Calculated properties

crystal  space group  system  theory  remark  result
β-Si3N4(0001) with 6.0 NH2 and 6.0 NH per nm²  -  loss peak (mostly the antisymmetric N-H stretch of weakly hydrogen-bonded NH2 bonded to Hf and Si) in the infrared difference spectrum (after less before, reacting groups only, field normal to the surface, 20 cm-1 line width) of the step N-HfCl2(NH2)* + NH3 → N-HfCl(NH2)2* + HCl (earlier: HfCl4 binds at N-H and loses Cl as HCl, then NH3 replaces the grafted group's Cl with NH2, releasing HCl), 1.5 nm² cell  r²SCAN+rVV10  not checked against measurements; the product may have lower forms  loss of infrared intensity per cell, expressed as that of a single line of equal height 5.0 km/mol
quartz (silica)  P3₂21  S-Ga pair (S_O–Ga_Si), charge +2, spin 1/2, about C1 symmetry, nucleus: O with 2 Si at 1.59 to 1.63 Å, 3.85 Å from the atom with the most spin  r²SCAN on HSE06 geometries  -  electric quadrupole interaction constant eQV_zz/h of O-17 -5.44 MHz; atomic spin population (Voronoi partitioning) 0.004 electrons
polar Pca2₁ HfO₂ with cation-site fractions of 6.25% Y and 6.25% Nb  -  Hf₂₈Y₂Nb₂O₆₄ SQS (one configuration), (001) film strained biaxially by 0%, collective polarization reversal with role reversal of polar and spacer layers  r²SCAN+rVV10  this method missed its lab check; real films switch at far lower fields  Ec,int from the path's maximum slope, forward direction 14.7 MV/cm; intrinsic coercive field from the maximum slope of the switching path, backward 14.6 MV/cm
wurtzite gallium nitride  P6₃mc  Ca-Al pair (Ca_Ga–Al_Ga), charge 0, spin 1/2, about C1 symmetry, nucleus: Al with 4 N at 1.84 to 1.91 Å, part of the defect, 5.34 Å from the atom with the most spin  HSE06  the isotropic part lacks core polarization  ²⁷Al isotropic hyperfine coupling constant -0.31 MHz; ²⁷Al anisotropic hyperfine constant b (A∥ = a + 2b) 0.14 MHz
gas-phase ion-pair formation e⁻ + Sn(OEt)4 → Sn(OEt)3⁻ + OEt⁺ (rearranged) + e⁻  -  -  ωB97M-V//ωB97X-D3(BJ)  not checked against measurements  0 K thermochemical limit for the reaction 6.27 eV
SiH₃SiH₂SiH₂ adsorbed on (112)-oriented, Si-terminated tetragonal MoSi₂ after prior adsorption of 8.1 Cl atoms/nm²  -  1.24 nm² of surface per periodic cell  rev-vdW-DF2  this method missed its lab check on clean surfaces; the surface itself rearranges; the layer rearranges into a higher form than its reference, and a lower one may exist; the layer has a lower arrangement that the search missed; may include a further rebuilding of the surface  formation energy ΔEf with respect to gaseous SiH₄ and H₂ 0.24 eV; shift in adsorption energy vs. the clean surface (positive if weaker) 1.26 eV
A-type lanthanum oxide  -  Si-N pair (Si_La–N_O), charge -1, spin 1/2, on the O site with 4 La at a mean 2.39 Å, about C1 symmetry, nucleus: Si with 3 O at 1.67 to 1.71 Å, 1 N at 1.70 Å and 1 La at 3.16 Å, part of the defect, 3.92 Å from the atom with the most spin  PBEsol on HSE06 geometries  this charge is never the stable one; the cell is far too small for this state; the isotropic part lacks core polarization  ²⁹Si isotropic hyperfine coupling constant -15.0 MHz; anisotropic ²⁹Si hyperfine constant b (A∥ = a + 2b) -0.31 MHz
a-BN with sp² hybridization  -  reaction B-N + HCl → B-Cl + H-N of one molecule with one B-N bond, scission of a representative 1.47 Å bond, with 3 N around the attacked boron and 3 B around the leaving nitrogen, whose other bonds lie 110° and 122° from it  PBE0-D3(BJ) on r²SCAN+rVV10 geometries  the same calculation in r2SCAN+rVV10 missed its lab check on reaction energies; the glass is a bond-switching model; the molecule splits at another bond first  ΔrE relative to the infinitely separated molecule and glass, negative if exoergic 0.00 eV
the reaction Ru(Me-amd)2(CO)2* → Ru(Me-amd)2(CO)* + CO* on Ru(0001) precovered with 5.0 O per nm²  -  1.59 nm² cell, Me-amd: N,N'-dimethylacetamidinate  harmonic transition-state theory on rev-vdW-DF2  this method missed its lab check on clean surfaces' barriers; may be too fast, as any rise to the separated fragments isn't counted  log10(kf/s⁻¹) at 200 °C 8.5; log10(kf/s⁻¹) at 300 °C 9.4; log10(kf/s⁻¹) at 400 °C 9.9; common logarithm of the reaction probability per surface collision from the gas phase at 300 °C, layer blocking not included 0.0
shorted metal-ferroelectric-metal structure of Pca2_1 ZrO₂(111) with Ru(0001) as top and bottom electrodes  -  6 cation planes thick, hcp Ru strained to fit the film, abrupt single-domain model, polarization counted from cubic fluorite, with 1/2 O added for each outermost cation at its top interface  r²SCAN+rVV10  not checked against measurements; such voltages were far off in lab checks, mostly with the wrong sign  V_built-in (top-electrode minus bottom-electrode electron barrier, zero electric displacement) 0.34 V
amorphous indium zinc oxide with an atomic In:Zn ratio of 1:3  -  O atom (bonded to 1 In and 3 Zn; 3.63 Å from the defect) at interstitial H (charge -1; as H on metal; nearest metals Zn at 1.6 Å, Zn at 1.7 Å, In at 3.0 Å, Zn at 3.0 Å and In at 3.1 Å)  LAK on r²SCAN geometries  such values missed their lab check; a learned potential made the glass; the structure isn't a minimum in HSE06; usually not the lowest form at this charge  ¹⁷O quadrupole coupling C_Q (eQV_zz/h) 1.55 MHz
corundum (alumina)  -  Pt interstitial (Ptᵢ), total spin moment of 0 μB in the +4 charge state and 1 μB in the +3 charge state  DD-r²SCAN  the same atoms are lower as another defect; an unsure charge correction  configuration-coordinate difference ΔQ between the q = +4 and q = +3 equilibrium geometries 1.64 amu^½ Å; ΔR_max between charge states +4 and +3 0.20 angstrom
amorphous mixed oxide of indium, gallium and zinc in the atomic proportions 3:2:1  -  O atom (bonded to 2 In and 1 Ga at 1.86 to 2.18 Å), quenched structure 5, no defects  r2SCAN  such values missed their lab check; a learned potential made the glass  ¹⁷O quadrupole coupling C_Q (eQV_zz/h) 2.85 MHz; asymmetry ηQ of the quadrupole coupling tensor 0.75
orthorhombic lead zirconate  -  Au interstitial (Auᵢ), chemical potentials referenced to the elemental phases  HSE06  a lower state may be missing; not checked against measurements  E_form (EF at midgap) 3.01 eV; defect charge state q (EF at midgap) 1 e; formation energy (charge +3, Fermi level at VBM) -1.37 eV; formation energy (charge +1, Fermi level at VBM) 1.05 eV; formation energy (charge -1, Fermi level at VBM) 6.71 eV
niobium trialuminide (NbAl₃)  I4/mmm  D022, uniaxial [001] tension under a fixed hydrostatic pressure of 4 GPa, all other stress components relaxed, stress and strain taken as increments from the hydrostatic state  RPBE  past the first instability in r2SCAN  tensile Cauchy stress σ at a strain of 17.5% 30.0 GPa; tensile Cauchy stress σ at a strain of 20% 31.4 GPa; tensile Cauchy stress σ at a strain of 22.5% 32.3 GPa; tensile Cauchy stress σ at a strain of 25% 32.6 GPa; tensile Cauchy stress σ at a strain of 27.5% 32.5 GPa; tensile Cauchy stress σ at a strain of 30% 32.1 GPa
gas-phase TS for protolytic formation of SiI₄ from SiFI₃ and HI with release of HF  -  on the S = 0 spin surface  ωB97X-D3(BJ)  -  forming H–F bond length 1.05 angstrom; Mayer's bond order for the nascent hydrogen-fluorine bond 0.60
solid Ba(diglyme)2(C2H12B2N)2 (C2H12B2N has SMILES [BH3-][N+]([BH3-])(C)C)  -  P21/c molecular crystal with 4 formula units in the primitive unit cell  PBE0-D4//rev-vdW-DF2  the same calculation in rev-vdW-DF2 missed its lab check on differences between like compounds  static-lattice sublimation energy 149.8 kJ/mol; ΔH_subl at 298 K (est., static energy less 2RT) 144.8 kJ/mol; D4 vdW part of the vibrationless sublimation energy 141.7 kJ/mol
silicon carbodiimide nitride (Si₂CN₄)  Aea2  Sc at the C position (Sc_C)  DD-RSH-CAM  less sure for a partly filled d or f shell; this method missed its lab check  ε(+/3+) − Ev 2.48 eV; Ec − ε(+/3+) 4.98 eV; ε(0/+) − Ev 2.68 eV; Ec − ε(0/+) 4.78 eV; ε(-/0) − Ev 3.85 eV; Ec − ε(-/0) 3.61 eV
interstitial N₂ molecule in amorphous In-Ga-Zn oxide (In:Ga:Zn = 2:1:1)  -  at a site beside a void where it rests at charge 0 as an N2 molecule, with N bonded to In at 2.51 Å, and N bonded to Zn at 2.38 Å, In at 2.62 Å, Fermi level at the conduction band minimum, against N2 gas  HISS  a learned potential made the glass; not checked against measurements; without dispersion; one site in one model  ΔEf (charge 0) 1.57 eV
I/Ge(100)-(2×1) with I-Ge-Ge-I dimers  -  etch step F2(g) → F (on a further I) + F (on a further I), with none of the surface's bonds parted, and I-I formed (the first reaction of F2 near the Ge-Ge dimer bond of (*Ge)2(*GeI)GeI), computational cell spanning 1.28 nm² in the surface plane  r²SCAN+rVV10  -  zero-point energy correction to the reaction energy relative to the separated reactants 0.01 eV
amorphous HfO2 on amorphous Al2O3  -  O atom (bonded to 4 Hf at 2.06 to 2.51 Å; 2.6 Å from the defect's centre; 4.3 Å into the amorphous HfO2 from the interface) at an O vacancy (charge -2; spin moment 2 μB; 5.1 Å into the amorphous HfO2 from the interface) in a stack  HSE06 ΔSCF  atoms' shifts narrowly missed their lab check; one small model of the interface; the mean of any spin-split line; includes a wider rearrangement of the stack  O 1s core-electron binding energy shift (ΔCEBE), zeroed at the interior average of the amorphous HfO₂ film without the defect -0.42 eV
cubic yttrium oxide  Ia3̄  Bi at the Y position (Bi_Y), charge state +2, at the Y site with 6 O neighbors at 2.28 Å  r2SCAN  such values missed their lab check  initial-state EB(defective) − EB(pristine) for O 1s, averaged over 6 atoms 2.1 Å from the defect center 1.55 eV
fluorinated β-Ga2O3(010), with 11.6 F per nm²  -  ligand transfer F* + Si(CH3)3(NMe2) → NMe2* + SiF(CH3)3, which hands NMe2 to a top Ga atom (originally bonded to 3 F and 2 O), 1.37 nm² cell  r²SCAN+rVV10  not checked against measurements; includes a rearrangement after desorption; the surface is metastable, as it has a lower form  desorption energy (E_des) of the gas-phase product -0.27 eV
the reaction Si2H6* → SiH3SiH2* + H* on Si-terminated C54-TiSi2(111) precovered with 5.9 I per nm²  -  1.36 nm² cell  rev-vdW-DF2  not checked against measurements; the surface itself rearranges; the layer rearranges into a higher form than its reference, and a lower one may exist; the layer has a lower arrangement that the search missed  ΔE_rxn (species adsorbed separately) -0.22 eV